[PBEsol] BaMgCu2P2 (space group P-3m1): V/N = 18.2 Å³ per atom
[MACE-MPA-0 (machine-learned potential)] tetragonal Mo5Sn2V (space group P-4m2): V/N = 16.5 Å³ per atom